{"formula": "WRhZn", "sg": "P4/nmm", "xc": "DFT (r2SCAN)", "field gradient Vzz (W) [×10²¹ V/m²]": -3.76, "field gradient's asymmetry (W)": 0.00, "field gradient Vzz (Rh) [×10²¹ V/m²]": 1.93, "field gradient's asymmetry (Rh)": 0.00, "field gradient Vzz (Zn) [×10²¹ V/m²]": 1.23, "field gradient's asymmetry (Zn)": 0.00}